Calculated properties

Compound, Case, Method, Remark, Result
the gas-phase dissociative ionization e⁻ + SiH2(SiMe3) → SiH2 + SiMe3⁺ + 2 e⁻, -, ωB97M-V//ωB97X-D3(BJ), not checked against measurements, thermochemical threshold energy at 0 K 8.50 eV
a-HfO2 with an OH site density of 6.7 sites/nm², "reaction [I]* + HfCl4 → Cl* + [I]HfCl3* at a full inhibitor layer of iodoethane (bound by EtI → C2H5* + I*; 1.7 per nm²), less one molecule per cell,, 1.19 nm² cell, gas at 10 Pa", transition-state theory on rev-vdW-DF2//r²SCAN+rVV10, "not checked against measurements; in the adsorbed product the ligand only bridges to the surface; one patch of a glass that a learned potential made; the product can fall back, so it assumes a further step that takes 1 s; with estimated vibrations", "log10 of the net rate per site in s⁻¹, ignoring competing reactions (150 °C) -9.1; log10 of the net rate per site in s⁻¹, ignoring competing reactions (250 °C) -6.2; log10 of the net rate per site in s⁻¹, ignoring competing reactions (350 °C) -5.1"
gas-phase dissociation Ta(NtBu) → Ta + NtBu, -, r²SCAN-D4//ωB97X-D3(BJ), not checked against measurements; an atom's spin-orbit lowering may be too small, bond dissociation energy at 0 K 5.71 eV
single adatom of Ru at a step of type A (square microfacet) on Pt(111), -, transition-state theory on PBEsol, "the same calculation in r2SCAN+rVV10 missed its lab check on barriers; the adatom is metastable, as it's lower once it enters or rearranges the surface; the prefactor is assumed, and may be tenfold off; only a scale, as the barrier is under 3 kT", rate per path of descending the step by exchange (400 °C) 2.6e+11 s⁻¹
clean TiN(100), "reaction APTES → Si(OEt)2(C3H8N)* + OEt* (APTES = (3-aminopropyl)triethoxysilane), 1.16 nm² cell", optB88-vdW//r²SCAN+rVV10, not checked against measurements; the product is barely a minimum, reaction energy (from the separated reactants to the adsorbed products) -2.07 eV
clean TiC(100), "(dimethylamino)trimethylsilane adsorbed, 1.21 nm² cell", RPBE//r²SCAN+rVV10, not checked against measurements, molecular adsorption energy (negative if bound) 0.61 eV
"Mo/Si-terminated A15 Mo3Si(100) with a flat, clean surface", primitive surface cell, r²SCAN, not checked against measurements, fraction of electrons reflected into another band 0.37
amorphous Ga-Zn oxide (Ga:Zn = 1:5), "O atom (bonded to 4 Zn; to 3 Zn without the defect; 2.48 Å from the defect) at interstitial H (charge +1; as a hydroxyl; nearest metals Zn at 2.4 Å, Zn at 2.6 Å, Zn at 2.6 Å, Zn at 2.6 Å and Zn at 2.7 Å)", r²SCAN, "not checked against measurements; a learned potential made the glass; without the cell's charged background, about 0.2 eV higher per unit of positive charge; with the core hole its sign may differ", initial-state O 1s binding-energy shift (relative to its element's mean in the defect-free film) -0.23 eV; initial-state O 1s binding-energy shift (relative to the same atom without the defect) 0.49 eV
a parallel bilayer of WSe2 in AbA BcB stacking, "under a vertical pressure of 2 GPa, sites lettered from the bottom, anions in capitals", rev-vdW-DF2 with spin-orbit coupling, not checked against measurements, splitting of the top two valence bands at K 95 meV; mean electrostatic potential at the upper layer's atoms minus the lower's -75.1 mV
clean Ge(100)-p(2×2) with buckled dimers, "C atom (bonded to 2 O and C) of intact adsorbed acetic acid, coverage 0.78 per nm²", r²SCAN+rVV10, -, shortest bond length C-O 1.24 Å; longest bond length C-O 1.30 Å; bond length C-C 1.49 Å; height above the adsorbate-free surface's top heavy atom 2.3 Å
gaseous PO(OH)2⁻, "singlet, anion of: dihydroxooxophosphorus", ωB97X-D3(BJ), -, zero-point energy 0.859 eV; lowest harmonic wavenumber 168 cm-1; highest harmonic wavenumber 3782 cm-1
CH3I(a) → CH3(a) + I(a) on the Mo(110) facet, -, rev-vdW-DF2, -, C-I distance in the transition state (breaking bond) 2.61 Å; magnitude of the transition state's imaginary frequency (rigid slab) 195 cm-1; net Bader charge on the adsorbate in the transition state -0.36 e; zero-point correction to the forward barrier -0.06 eV
clean (111) facet of Cu, "tetrakis(ethylmethylamido)hafnium adsorbed on a full inhibitor layer of pyridine (bound by pyridine → C5H4N* + ½ H2; 4.7 per nm²), less one molecule per cell,, 1.48 nm² cell", transition-state theory on rev-vdW-DF2//r²SCAN+rVV10, not checked against measurements; with estimated vibrations, Arrhenius activation energy of molecular desorption (250 °C) 0.78 eV; log10 of the rate constant of molecular desorption in s⁻¹ (150 °C) 11.1; log10 of the rate constant of molecular desorption in s⁻¹ (250 °C) 12.9
InGaZnO4 in the amorphous state, "O atom (bonded to 1 In and 2 Ga at 1.83 to 2.24 Å), defect-free, quenched sample 1", HSE06 on r²SCAN geometries, such values missed their lab check; a learned potential made the glass, quadrupole coupling C_Q of ¹⁷O 5.87 MHz
substitutional Li on the Ta site in amorphous TaN, mean over sites, r²SCAN, not checked against measurements; a learned potential made the glass; some hops end in hardly any well; sites were chosen for an easy hop of the host's atom, barrier to hop into a neighbouring Ta vacancy 0.16 eV
SiO2 film on the Si(001) substrate in model 4, Si atom (bonded to 4 O at 1.53 to 1.69 Å; 1.5 Å from the defect's centre; 8.0 Å into the amorphous SiO2 from the interface) at an O dangling bond (backed by one Si) (charge -1; 7.5 Å into the amorphous SiO2 from the interface) in a stack, PBEsol ΔSCF on HSE06 geometries, atoms' shifts narrowly missed their lab check; one small model of the interface; the frozen core made Si's shifts 12% too large in test molecules, core-level Si 2p binding-energy shift (relative to the same atom without the defect) -2.72 eV; initial-state part of the Si 2p shift (relative to the same atom without the defect) -2.63 eV; final-state (screening) part of the Si 2p shift (relative to the same atom without the defect) -0.09 eV
"antipolar ZrO2 (orthorhombic, Pbca, No. 61) with site occupancies of 12.5% Ta (cation) and 6.25% N (anion)", "stress-free, one quasi-random Zr28Ta4O60N4 cell", HSE06 on r²SCAN+rVV10 geometries, not checked against measurements, theoretical band gap (counting any defect levels) 4.2 eV
the gas-phase dissociative ionization e⁻ + B(O)H → BH⁺ + O + 2 e⁻, -, ωB97M-V//ωB97X-D3(BJ), not checked against measurements, thermochemical threshold energy at 0 K 19.31 eV
clean (0001) facet of Ru, "reaction Hf(NMe2)4 → C8H23HfN4* + H* (by C-H scission; Hf(NMe2)4 = tetrakis(dimethylamido)hafnium) at a full inhibitor layer of C6H6 (bound by C6H6 → C6H6*; 2.5 per nm²), 1.57 nm² cell", optB88-vdW//r²SCAN+rVV10, "not checked against measurements; includes a rearrangement of the surface; the inhibitors move aside, over an unknown barrier", "transition-state energy (relative to the separated reactants) 0.59 eV; activation barrier (from the adsorbed state) 1.54 eV; shift of the transition-state energy by the inhibitor (inhibited less uninhibited surface, each at its best site) 3.31 eV; reaction energy (from the separated reactants to the adsorbed products) -0.22 eV"
CsCl-type NiAl(110) / 4 atomic planes of W2N (fcc metal with ordered N in half of its octahedral holes)(001) / CsCl-type NiAl(110) junction, "listed from the bottom up, matched at 3:2:3 surface cells, strained by up to 3.7%, each crystal's close-packed rows turned from the last one's by 11° then 11°", PBEsol + Landauer transport, the same calculation in r2SCAN missed its lab check on sharp joins of pure metals; an idealized interface, specific resistance 1.98 fΩ m²; mean electron reflection probability 67.0 %; Landauer conductance per area 0.3375 ×10¹⁵ S/m²
amorphous In-Ga-Zn oxide (In:Ga:Zn = 4:1:1), "O atom (bonded to 2 In, 1 Ga and 1 Zn; 2.53 Å from the defect) at an O vacancy holding one H (charge +1; as H on metal; the missing O was bonded to 3 In and 1 Ga; nearest metals In at 2.2 Å, In at 2.2 Å, In at 2.3 Å, Ga at 2.4 Å and In at 3.1 Å)", r²SCAN, such values missed their lab check; a learned potential made the glass, quadrupole coupling C_Q of ¹⁷O 4.56 MHz; field-gradient asymmetry η 0.31
gas-phase ion-pair formation e⁻ + InEtCl2 → InCl2⁻ + C2H5⁺ + e⁻, -, CCSD(T)//ωB97X-D3(BJ), not checked against measurements, thermochemical threshold energy at 0 K 7.27 eV
amorphous In-Zn oxide (In:Zn = 1:3), "O atom (bonded to 1 In and 3 Zn; 3.69 Å from the defect) at interstitial H (charge +1; as a hydroxyl; nearest metals Zn at 2.4 Å, Zn at 2.4 Å, Zn at 2.4 Å, In at 2.5 Å and In at 2.7 Å)", LAK on r²SCAN geometries, such values missed their lab check; a learned potential made the glass, quadrupole coupling C_Q of ¹⁷O 3.30 MHz
gaseous WCl5(SH), name: pentachloro(sulfanyl)tungsten, ωB97X-D3(BJ), -, Hirshfeld charge on the W atom 0.53 e; least positive Hirshfeld charge on one Cl atom -0.13 e; most positive Hirshfeld charge on one Cl atom -0.08 e; Hirshfeld charge on the sulfanyl ligand -0.02 e